First-principles data

Ru-Cu-Zn compound RuCu3Zn4 (P4/mmm, #123), neutral point defect Ru_Cu (site 3 of 3), 32 atoms per supercell; HISS; DOS within ~0.4 eV of EF 0.261 states/eV per atom
ordered SnSe1.5Te0.5 (Pm, #6), point defect Al_Sn (next to 5 Se and 1 Te), on 1 of 8 sublattice sites; optB86b-vdW; calculated ε(lowest unoccupied) − ε(highest occupied) 0.000 eV
cesium hexafluoroaurate(V) (R-3m, #166), (11-20) face, 8.1 Å thick; PBEsol+D3; γ_surf 0.2 J/m2
Sr2CaWN4 (strontium calcium tungsten nitride) (Pmn21, #31), neutral point defect Sr_Ca, 32-atom supercell, referenced to the pure elements; GGA-PBEsol; E_f 0.3 eV
Ti-Ir-Pt compound TiIrPt (P63/mmc, #194), (11-20) face, 8.7 Å thick; r²SCAN+D3(BJ)-ATM+SOC; electron work function 5.0 eV
SnPb2STe2 (P3m1, #156); GGA-PBEsol (remark: doubtful: the gap is so narrow that the bands may be inverted); electron band mass 0.11 m0
BaCuN (barium copper nitride) (P-1, #2), neutral point defect V_N (site 2 of 2), 36-atom supercell, referenced to the pure elements; r²SCAN; E_f 2.0 eV
MgHgTe2 (I-42d); GGA-PBEsol (remark: without LO-TO splitting); highest phonon wavenumber at q = 0 (without LO–TO splitting) 253 cm^-1
Zr3CAs (Cmcm, #63), point defect Si_As, on 1 of 6 sublattice sites; HSE06; DOS within ~0.4 eV of EF 0.350 states/eV per atom
LaYNi7 (R3m); r²SCAN; E_form -0.3 eV atom⁻¹
Sc-Ni-Zn compound Sc3NiZn2 (Cmmm, #65), (010) face, 13.7 Å thick; GGA-PBEsol; γ_surf 1.5 J/m2
Ba-Au-Ni-Sn compound BaAuNiSn2, (100) thin film, ~9 Å thick, indexed on the ordered crystal's axes; HSE12s; DOS within ~0.2 eV of EF 0.586 states/eV per atom
Hf-Pt-Al compound HfPt5Al (P4/mmm, #123), neutral point defect Pt_Hf, 28 atoms per supercell; HSE06; DOS within ~0.4 eV of EF 0.371 states/eV per atom
Cs2CaCd2Te4 (cesium calcium cadmium telluride) (C2/m, #12), neutral point defect Ca_Cd, 36 atoms per supercell; HSE06; average outward displacement of the defect's nearest neighbors 0.132 Å; maximum host-atom displacement 0.196 Å
Ti-Rh-Cu compound Ti2Rh3Cu (P-3m1, #164), neutral point defect V_Cu, 36-atom supercell, referenced to the pure elements; HSE06 (remark: doubtful: it includes the strain energy of another functional's geometry); E_f 1.4 eV
InSbSe (Cm, #8), ultrathin sheet, 2L; HSE06+D3; cleaving energy 0.2 J/m2
ordered Li2Sn0.5Si0.5S3 (P1, #1); HSE06; average distance from Sn to its 4 nearest neighbors 2.405 Å
V-Fe-Ga compound V4Fe5Ga (P4/mmm, #123); r²SCAN (remark: doubtful); net magnetization 0.5 μ_B/atom
SrGaSi (P-6m2), (11-20) surface, 4.2 Å film; GGA-PBEsol; electron work function 3.5 eV
Ti4Nb4Zn (I4/mmm); r²SCAN; DOS within ~0.2 eV of EF 1.219 states/eV per atom
WMo2Ge4Si2 (Fmm2), C substituting for Ge (next to 4 Ge, 2 Mo, 1 Si and 3 W), 8.33% C; r²SCAN; DOS within ~0.4 eV of EF 0.225 states/eV per atom
Nb2CN (P-6m2), Cl substituting for C, 1 in 8; HSE06; substitutional energy 2.9 eV
Mg3Y3Cu2Zn (P31m), Fe substituting for Cu, 1 in 6; r²SCAN; substitutional energy 1.7 eV
PdTl2F6 (Fm-3m), (110) surface, 6.0 Å film; r²SCAN; calculated smallest direct gap 2.238 eV